α-cristobalite SiO2(101) with 4.9 single silanols per nm², reaction O-SiHMe2* + H → O-SiHMe(CH2)* + H2 (hydrogen abstraction by a radical; following O-H* + SiH2Me2 → O-SiHMe2* + H2; the grafted Si is bonded to one O of the surface), 1.63 nm² cell / HSE06-D3(BJ)//r²SCAN+rVV10 (remark: not checked against measurements) / forward barrier from the adsorbed state: 0.41 eV / transition-state energy relative to the separated reactants: 0.37 eV / reverse barrier height measured from the adsorbed product state: 0.37 eV / overall energy barrier including desorption (largest rise from any state to a subsequent one): 0.41 eV
Si(100)-2×1 fully terminated by H–Si–Si–H dimers, reaction Si-H* + Si2Cl6 → Si-Cl* + SiH(SiCl3)Cl2 (ligand's swap with surface hydrogen; SiCl3 = trichlorosilyl), periodic cell with a 1.18 nm² cross section / RPBE//r²SCAN+rVV10 (remark: not checked against measurements) / forward barrier from the adsorbed state: 1.51 eV / transition-state energy relative to the separated reactants: 2.07 eV / reverse barrier height measured from the adsorbed product state: 1.76 eV / overall energy barrier including desorption (largest rise from any state to a subsequent one): 2.07 eV